r²SCAN+rVV10 gives TiNbCN (P3m1, no. 156) a density of states within about 0.4 eV of the Fermi level of 0.266 states/eV per atom.
PBEsol predicts that YFeNi3Pt (P-6m2, no. 187) has a lattice constant a of 4.953 Å, a lattice constant c of 4.047 Å, a density of 9.963 g/cm³, a mean distance to the nearest neighbour of 2.505 Å and a mean distance from Pt to its 6 nearest neighbours of 2.502 Å.
PET-OMat-S (machine-learned potential) gives Ag2MnCoO4 (P-6m2, no. 187) (2 + 2 superlattice) a volume of 12 Å³/atom.
r²SCAN+rVV10 predicts that a sheet of Hf2N2IBr (remark: doubtful) has an ionization energy of 5.6 eV.
SCAN predicts that WMoSe2Te2 (P3m1, no. 156) has a calculated band gap of 0.9 eV.
Stillinger-Weber (force field) gives Zn4TeSSe2 (P3m1, no. 156) (1 + 1 superlattice) a bulk modulus of 88 GPa.
PET-OMAD-S+D3(BJ) (machine-learned potential) gives a sheet of MoSSe a formation energy of -0.7 eV/atom.
PBEsol predicts that a freestanding sheet of TaS2 has a density of states within about 0.2 eV of the Fermi level of 0.741 states/eV per atom.
PBE+D3(BJ) predicts that a sheet of BiSbSe3 (remark: doubtful) has an ionization energy of 5.7 eV.
LAK predicts that CsSnBrCl2 perovskite (P4/mmm, no. 123) has a mean electron effective mass of 0.13 m_e.
PET-MAD-S 1.6+D3(BJ) (machine-learned potential) predicts that a sheet of Sb2Se2Te (two layers, parallel, Se over Te) has a binding energy of the two layers of 0.196 J/m².
PBEsol predicts that Cd2MgZnO4 (P-4m2, no. 115) (1 + 1 superlattice) has a density of 5.688 g/cm³, a mean distance to the nearest neighbour of 2.033 Å, a lattice constant a of 3.368 Å, a lattice constant c of 9.742 Å, a mean distance from Zn to its 4 nearest neighbours of 1.982 Å and a mean distance from Mg to its 4 nearest neighbours of 1.986 Å.
EAM (force field) predicts that AuCuPd (P2/c, no. 13) (2 + 2 superlattice) has a volume of 15 Å³/atom.
PBEsol gives Hf2CoP (P21/m, no. 11) a density of states within about 0.4 eV of the Fermi level of 0.740 states/eV per atom.
r2SCAN predicts that Zr4C2SeS (P-6m2, no. 187) (1 + 1 superlattice) has a density of states within about 0.4 eV of the Fermi level of 0.235 states/eV per atom.
PW91 gives GaAlSiO (P3m1, no. 156) a density of states within about 0.4 eV of the Fermi level of 0.362 states/eV per atom.